With r²SCAN, we obtain for tetragonal Ti2Ag (I4/mmm) a density of states within about 0.2 eV of the Fermi level of 0.595 states/eV per atom and a mean Fermi velocity of 3.804 10⁵ m/s.
Calculations on Co2ZrSi2 (I4/mmm) with vdW-DF2 yield a density of states within about 0.2 eV of the Fermi level of 0.496 states/eV per atom.
Calculations on rhombohedral GeSiCSn(11-20) (R3m) (11.2 Å thick) with GGA-PBEsol yield a work function of 4.4 eV.
With r2SCAN+rVV10, we obtain for the (110) surface of SnGe (F-43m) (11.0 Å film, hydrogen-capped) an electron affinity of 4.0 eV.
As measured, HgSe (F-43m) has an ionisation energy of 5.8 eV (photoelectric threshold). Calculations on wurtzite mercury selenide(11-20) (4.3 Å thick) with GGA-PBEsol yield an ionization potential of 5.5 eV.
Measurements on KTaO3 (Pm-3m) find a band gap of 3.6 eV (n-type). With GGA-PBE, we obtain for a neutral K vacancy in KTaO3 (Pm-3m) (35-atom cell) a calculated widest gap near the Fermi level of 2.166 eV and a calculated gap between filled and empty levels of 0.000 eV.
With GGA-PBE, we obtain for hexagonal Hf2Ti2AlN3 (P63/mmc) a density of states within about 0.4 eV of the Fermi level of 0.292 states/eV per atom.
Calculations on FeB-type titanium monosilicide(001) (Pnma) (5.0 Å thick) with GGA-PBE yield a work function of 4.3 eV.